crystal & system & functional & remark & result \\
\hline
the reaction CH2CHCH2O* + O* → CH2CHCHO* + OH* on Ru(0001) & - & optB88-vdW//rev-vdW-DF2 & not checked against measurements & reaction energy (each species adsorbed separately) 0.35 eV \\
SiHN(CH$_{3}$)$_{2}$* → SiN(CH$_{3}$)$_{2}$* + H* on Mo(111) & - & r2SCAN+rVV10//rev-vdW-DF2 & not checked against measurements & reaction energy (each species adsorbed separately) -0.28 eV \\
Ti(0001) with a terrace F coverage of 0.8 nm⁻² & etch step *Ti + *F → TiF(g) (the Ti is an adatom, and takes F from the terrace), 1.19 nm² supercell & RPBE//r2SCAN+rVV10 & not checked against measurements; its electronic state is in doubt; r2SCAN+rVV10's magnetism here may be an artefact & reaction energy (to the adsorbed products, before desorption) 0.26 eV \\
CH$_{3}$C(O)N* + O* → CH$_{2}$C(O)N* + OH* on Cu(111) & - & RPBE//rev-vdW-DF2 & not checked against measurements & reaction energy (each species adsorbed separately) 1.04 eV \\